{"compound": "P2PdW", "space_group": "P63/mmc", "system": "carbon substituting for phosphorus, 1-in-16 replacement", "method": "DFT-PBEsol", "density of electronic states g(E) within roughly 0.4 eV on either side of the Fermi level [states/eV per atom]": 0.286}
{"compound": "GaKPo2", "space_group": "I4/mcm", "method": "DFT-HSE06", "calculated minimum direct energy gap [eV]": 1.225}
{"compound": "Gd3MgO", "space_group": "R-3m", "system": "lithium substituting for magnesium, 1-in-6 replacement", "method": "DFT-PBEsol", "unit cell dimension a [Å]": 6.799, "c-axis length [Å]": 8.358, "mean dopant–neighbour distance over the 12 closest atoms [Å]": 3.403, "relative variation of the volume per atom [%]": -0.157}
{"compound": "BaOS2", "space_group": "Aea2", "method": "DFT-HSE06", "average nearest-neighbor distance for sulfur atoms [Å]": 1.709}
{"compound": "VPd2Ag", "space_group": "P4/mmm", "system": "(110) surface, 3.9 Å film", "method": "PBEsol+SOC", "remark": "doubtful: it includes the strain energy of another functional's geometry", "specific surface energy [J m⁻²]": 1.93}
{"compound": "Li2RaSe4Sn", "space_group": "I-42m", "method": "DFT-r2SCAN", "volume [Å³/atom]": 28.3}
{"compound": "ordered YOBr0.5I0.5", "space_group": "P4mm", "system": "2D sheet, 1L nanosheet", "method": "MACE-MPA-0+D3(BJ) (machine-learned potential)", "E_f [eV/atom]": -3.07}
{"compound": "Au6Mn2Pd3(100)", "space_group": "C2/m", "system": "film thickness 8.6 Å", "method": "DFT (LDA)", "density of electronic states g(E) within roughly 0.2 eV on either side of the Fermi level [states/eV per atom]": 0.445, "spin polarization near EF [%]": -23.52, "maximum site-projected spin moment [Bohr magnetons]": 4.034}